LiFeP2O7 (P21)
functional: r2SCAN+U
root-mean-square displacement of Li along one axis at 0 K: 0.087 Å
root-mean-square displacement of Fe along one axis at 0 K: 0.040 Å
root-mean-square displacement of P along one axis at 0 K: 0.040 Å
root-mean-square displacement of O along one axis at 0 K: 0.058 Å

Ni(CO3)(O2) (P1)
functional: r2SCAN+U+rVV10
me* at 7° from b: 9.9 m₀
effective electron mass at 10° to the a direction: 24 m₀

CsPb2HgBr8 (P-1)
functional: r2SCAN+rVV10
electric field gradient Vzz at Hg: -32.6 ×10²¹ V/m²
Hg quadrupolar asymmetry parameter ηQ: 0.37
modulus of the mercury nuclear quadrupole coupling e²Qq/h: 305 MHz
maximum mercury nuclear quadrupole resonance (NQR) frequency: 156 MHz

Pd2PtGa (P4/mmm)
functional: r2SCAN meta-GGA
electric field gradient Vzz at Pt: -12.7 ×10²¹ V/m²
Pt quadrupolar asymmetry parameter ηQ: 0.00

Sr4Pt9Al24 (P-1)
functional: r2SCAN meta-GGA
mean Bader effective charge QB of Pt: -4.47 e
mean Bader effective charge QB of Al: 1.57 e

rhombohedral GeSb2Te4(0001)/rhombohedral InF3(01-12) heterointerface
functional: r2SCAN+rVV10 with HSE06 band edges
remark: this method missed its lab check
conduction band lineup (film measured from the substrate): -0.50 eV

Ag2CrO2 (P-3m1)
functional: r2SCAN meta-GGA
Curie-Weiss temperature θCW: 105 K

Ca2PtSb2 (C2/m)
functional: r2SCAN+rVV10
maximum ρλ over the transport axes: 78.9 ×10⁻¹⁶ Ω m²

insoluble anhydrite (CaSO4), T/K = 600
functional: r2SCAN meta-GGA
a-axis lattice thermal conductivity of a single 100 nm grain: 2.5 W/(m K)
single-grain lattice thermal conductivity κl (b axis, 100 nm grain): 2.9 W/(m K)
intragranular κ_lat along the c axis (grain size 100 nm): 2.7 W/(m K)

junction between InAs0.6875Sb0.3125 and In0.8125Al0.1875As, strained to GaSb (001)
functional: HSE06 + SOC
conduction band lineup (second layer measured from the first layer): 0.081 eV
valence band lineup (first layer measured from the second layer): 0.349 eV
calculated Eg(first layer): 0.097 eV

MnNiSb4 (P2/m)
functional: r2SCAN meta-GGA
Curie-Weiss temperature θCW: -18 K

AlTaO4 (C2/m), W-for-Ta substitution
functional: r2SCAN with HSE06 band edges
ZPL for capture of a valence-band hole (initial charge state 0): 4.09 eV

FeCo2AuN (P4/mmm)
functional: r2SCAN + SOC
orbital moment per Fe atom (M ∥ c): 0.059 Bohr magnetons
orbital moment per Co atom (M ∥ c): 0.031 Bohr magnetons
orbital moment per Au atom (M ∥ c): 0.049 Bohr magnetons
m_orb(Fe) for M ∥ a: 0.043 Bohr magnetons
m_orb(Co) for M ∥ a: 0.055 Bohr magnetons

SrZn2As2 (P-3m1), Zn antisite on the Sr site
functional: HSE06 hybrid DFT
(0/-1) charge transition level above the VBM: 0.96 eV
(0/-1) charge transition level below the CBM: 0.18 eV
(-1/-2) charge transition level above the VBM: 1.04 eV
(-1/-2) charge transition level below the CBM: 0.11 eV

Y6CoGa2 (P-62m)
functional: r2SCAN + SOC
anisotropy constant K: 0.49 MJ/m³
magnetic anisotropy energy (MAE): 0.70 meV per magnetic atom
spin-only magnetisation: 0.11 T

BaIn2O4 (P21/c), Cl-for-O substitution, Wyckoff site 4e at 0.09, 0.69, 0.45, growth conditions giving the lowest defect formation energy
functional: r2SCAN with HSE06 band edges
remark: further charges may be stable
formation energy with the Fermi level at midgap: 0.68 eV